Compound	Symmetry	System	Functional	Remark	Result
cubic ZnS (F-43m) with Al on 6.25% of the Zn sites (1.6×10²¹ cm⁻³)	-	periodic array of neutral dopants, at the undoped r2SCAN lattice, no spin-orbit coupling	TASK on r2SCAN geometries	not checked against measurements; the Fermi level is uncertain; the sampled k-points may miss some valleys	Fermi energy EF above the conduction-band minimum (CBM) 0.963 eV
gas-phase dissociative ionization e⁻ + Ti(NH2)3(NMe2) → Ti(NH2)3 + NMe2⁺ (rearranged) + 2 e⁻	-	-	B2GP-PLYP-D3(BJ)//ωB97X-D3(BJ)	not checked against measurements	thermochemical threshold at 0 K 9.12 eV
polar orthorhombic (Pca21) Hf0.5Zr0.5O2 with Sc on 12.5% of the cation sites and Mo on 6.25% of the cation sites	-	stress-free, one quasi-random Hf13Zr13Sc4Mo2O64 cell, uniform polarization reversal through the tetragonal structure	DFT (LDA)	the same calculation in r2SCAN+rVV10 missed its lab check; real films switch at far lower fields	Ec,int from the path's maximum slope, forward direction 11.2 MV/cm; backward-switching intrinsic Ec, from the steepest gradient of the energy–polarization path 9.5 MV/cm
reaction Ru(Me-amd)2(CO)2* → Ru(Me-amd)2(CO)* + CO* on Al-terminated RuAl(100) precovered with 1.9 CH3CH(CH2)CH3 per nm²	-	1.61 nm² cell, Me-amd: N,N'-dimethylacetamidinate	rev-vdW-DF2	this method missed its lab check on clean surfaces' barriers; the saddle has no imaginary mode on a rigid slab; DFT didn't follow the whole path	reaction barrier measured from the adsorbed reactant 0.50 eV; transition-state energy referenced to the vapour-phase reactant -2.03 eV
molybdenum monophosphide (MoP)	P-6m2	vacancy-mediated migration of iridium, on the Mo sublattice, in a pair with one Mo vacancy	DFT-r2SCAN	a structure wasn't relaxed in its final electronic state	QTAIM (Bader) net atomic charge of Ir at the saddle point -0.26 e; Ir magnetic moment at the saddle point 0.01 μB; transition-state relaxation volume 4.1 Å3; d_min(Ir-P) at the TS 2.45 Å; d_min(Ir-Mo) at the TS 3.16 Å
CH3CH(CH3)OH adsorbed on the (0001) face of ruthenium already covered with 1.9 cyclopentadienyl ligands per square nanometer	-	in-plane cell area 1.59 nm²	rev-vdW-DF2	-	q_Bader(ads) -0.04 e; change in work function due to adsorption -0.31 eV; maximum harmonic vibrational wavenumber of the adsorbate 3322 cm⁻¹
dissociation of adsorbed CH3CH2I into adsorbed CH2CH2I and H on Cl-precovered Ir(111) (7.8 Cl atoms per nm²)	-	in-plane cell area 1.03 nm²	harmonic transition-state theory on RPBE//rev-vdW-DF2	the barrier may be too high, as the path starts above the reactants' lowest state; the layer rearranges into a higher form than its reference, and a lower one may exist; the search may have missed a lower arrangement of the layer	log10 kb (s⁻¹ per site, unit coverages) at 300 °C 12.3; log₁₀ of the reaction probability per gas-surface collision at 300 °C, without blocking by the layer -22.7
breaking of the Si–N bond in the SiCN model compound Si(CH3)(NH2)2-NHSiH3 by HF combined with HCl under aqueous conditions	-	extra explicit H2O: 3, etchant: 1 mol/L, preassociated, mechanism: associative	LC-ωPBE-D3(BJ)/SMD//B3LYP-D4	this method missed its lab check; probably overstates the barrier, as another protonated group would leave first; ωB97M-V's Si-N barriers are far below those from measured etch rates	ΔG‡ at 25 °C (maximum rise in G from the reactants or any prior minimum) 54.6 kJ/mol; log10 of the pseudo-first-order Eyring rate constant per bond in s⁻¹ at 25 °C and 1 mol/L preassociated etchant 3.2